Simulation summary

[revTPSS] L10 PtPd, under biaxial strain of -1.5% in the (001) plane (remark: without LO-TO splitting): highest optical phonon frequency at Γ = 220 cm-1
[WC] half-Heusler TaFeSb (remark: without LO-TO splitting): highest optical phonon frequency at Γ = 277 cm-1
[PBE] CsScPBr (space group R3m): total (electronic + ionic) dielectric constant = 15
[PBEsol] Ga4As3P (space group Cm), under biaxial strain of -1% in the (001) plane: harmonic mean of the directional hole effective masses = 0.142 m₀, energy difference ΔE with respect to the unstrained lattice = 2.103 meV atom⁻¹, average in-plane normal stress (+ tensile, − compressive) = -1.445 GPa
[PBEsol] Fe3Co2Ni7 (space group Pmm2), +2.4% biaxial strain in the (001) plane: magnetic moment per atom = 1.3 Bohr magnetons per atom
[optB88-vdW] 3R-tungsten disulphide, under biaxial strain of +1% in the (10-10) plane: min. optical phonon freq. at Γ (imag. as negative) = 285.9 cm-1
[PBEsol] KBiSn2O6 (space group P4/mmm): E_f = -1.6 eV atom⁻¹
[GFN1-xTB (tight binding)] Si2CGe (space group P3m1), under an applied pressure of 4 GPa: DOS near E_F (about ±0.2 eV) = 0.060 states/eV per atom